orthorhombic Ruddlesden–Popper La4Ni3O10 [Cmce, no. 64] / r²SCAN0 / E_form: -2.9 eV/atom